Computed values

Q: What does r²SCAN+rVV10 give for AuNpI6 (C2/m)?
A: The gold 5d occupation number per atom is 9.6, the centre of gravity of the occupied Au 5d states with respect to the Fermi energy is -3.97 eV, the neptunium 6d occupation number per atom is 2.3, the neptunium 5f occupation number per atom is 4.0, the centre of gravity of the occupied Np 5f states with respect to the Fermi energy is -1.46 eV and the iodine 5p occupation number per atom is 5.1.

Measurements on Bi2S3 (orthorhombic, Pnma) find an electronic permittivity of 10.9.
Task: estimate the r²SCAN shifted to the HSE06 gap + spin-orbit coupling result for monoclinic Bi2S3 (C2/m, no. 12).
Answer: long-wavelength index of refraction 3.75, electronic dielectric constant 14.1, optical constant n at 589 nm 4.69, birefringence in the long-wavelength limit 0.229, birefringence at 589 nm 0.634 and photon energy at which the direct absorption coefficient reaches 1 μm⁻¹ 1.19 eV

Q: What does r2SCAN give for trigonal LaZrSbO6 (P312, no. 149)?
A: The electron effective mass is 0.63 m₀.

Task: estimate the r2SCAN result for Li2ScPaS4 (P2/m).
Answer: volume 19.3 A^3/atom

Q: What does r2SCAN give for Ag7Se3F (Cm)?
A: The silver 4d occupation number per atom is 9.8, the centre of gravity of the occupied Ag 4d states with respect to the Fermi energy is -4.12 eV, the selenium 4p occupation number per atom is 4.8, the centre of gravity of the occupied Se 4p states with respect to the Fermi energy is -3.31 eV, the fluorine 2p occupation number per atom is 5.7 and the centre of gravity of the occupied F 2p states with respect to the Fermi energy is -4.65 eV.

Task: estimate the r2SCAN result for tetragonal Y6CuAl2 (P4_2/mnm, no. 136).
Answer: spectral width of the indefinite-permittivity range 0.00 eV and average interband ε₂ between 800 and 2500 nm 40

Q: What does HSE06 give for orthorhombic PuOsGeH2 (Cmcm, no. 63)?
A: The calculated band gap is 0.00 eV.

Q: What does HSE06 give for tetragonal K4PtO4 (I4/m, no. 87)?
A: The calculated band gap is 0.96 eV.